Task: estimate the SevenNet-l3i5 (machine-learned potential) result for Si substituting for C (next to 4 Hf and 2 Nb) in Hf3NbC4 [Cmmm] (1 in 16).
Answer: substitution energy E_sub 2.34 eV

Task: estimate the PBEsol result for Cd substituting for Au in LaAu2ZnAl2 [C2/m] (1 in 8).
Answer: substitution energy E_sub 1.26 eV

Task: estimate the r2SCAN+rVV10 result for N substituting for O in Y3ScO [R-3m] (1 in 7) (remark: doubtful: it includes the strain energy of another functional's geometry).
Answer: substitution energy E_sub 2.73 eV

Task: estimate the PBEsol result for Si substituting for Al (next to 6 Al, 2 Cu and 6 Ni) in CoNi3Cu2Al6 [Amm2] (1 in 12).
Answer: substitution energy E_sub 0.34 eV

Q: What does MACE-MPA-0 (machine-learned potential) give for Co substituting for Ni (11-fold site) in VNi [Pnma] (1 in 16)?
A: The substitution energy E_sub is 0.05 eV.

Task: estimate the r2SCAN result for an As substitutional on Si in cubic strontium disilicide (substituted fraction x = 1/16).
Answer: substitution energy E_sub -0.21 eV

Q: What does PBEsol give for a Ca substitutional on K in CsK2ScP2O8 [P-3m1, No. 164] (substituted fraction x = 1/4)?
A: The substitution energy E_sub is 1.13 eV.

Task: estimate the HSE06 result for a S substitutional on P in tantalum monophosphide [I41md, No. 109] (substituted fraction x = 1/18) (remark: doubtful: it includes the strain energy of another functional's geometry).
Answer: substitution energy E_sub 0.16 eV